Simulation summary

tetragonal Mn4Co4CN (P4/mmm) by r²SCAN (remark: doubtful: it includes the strain energy of another functional's geometry) => formation energy 0.0 eV atom⁻¹
rhombohedral SrAl2ZrO6 (R32) by PBE => formation energy -3.0 eV atom⁻¹
cubic ordered CaTe0.75Se0.25 (Pm-3m) by revTPSS (remark: doubtful: it includes the strain energy of another functional's geometry) => formation energy -1.8 eV atom⁻¹
triclinic Mn2FeSi12 (P-1) by PBE => formation energy 0.0 eV atom⁻¹
tetragonal thorium dioxide (P42/mnm) by SevenNet-l3i5 (machine-learned potential) => formation energy -3.7 eV atom⁻¹; vs expt.: ThO2 (fluorite, Fm-3m): formation enthalpy = -293 kcal/mol, or -4.24 eV/atom (298 K)
Fe7Pt (Cmmm) by PBE (remark: doubtful: it includes the strain energy of another functional's geometry) => formation energy 0.0 eV atom⁻¹
tetragonal ordered Hf0.2Zr0.8N (I4/m) by PET-OMat-S (machine-learned potential) => formation energy -1.8 eV atom⁻¹
rock-salt HgO (Fm-3m) by revPBE+D3(BJ) => formation energy -0.2 eV atom⁻¹; vs expt.: HgO (Pnma): formation enthalpy = -90.79 kJ/mol (298 K)
orthorhombic MnCoPtNi (Pmmm) by LDA => formation energy -0.1 eV atom⁻¹
trigonal Cd6S3Se2Te (P3m1) by SevenNet-l3i5 (machine-learned potential) => formation energy -0.6 eV atom⁻¹
PdC6 (P6/mmm) by PBEsol => formation energy 0.3 eV atom⁻¹
hexagonal ScHfSi (P63/mmc) by PBE (remark: doubtful: it includes the strain energy of another functional's geometry) => formation energy -0.5 eV atom⁻¹
GeSb2Te4 (R3m) by LDA => formation energy -0.1 eV atom⁻¹; vs expt.: GeSb2Te4 (phase not stated): formation enthalpy = -92 kJ/mol
MgGa2H8 (P-3m1) by LDA => formation energy 0.0 eV atom⁻¹
orthorhombic ordered Ag3Sn0.5Ge0.5 (Pmm2) by PET-OMAD-S (machine-learned potential) => formation energy 0.0 eV atom⁻¹
monoclinic ordered Cd0.5Mg0.5Cl2 (C2/m) by PBE+D3(BJ) => formation energy -1.6 eV atom⁻¹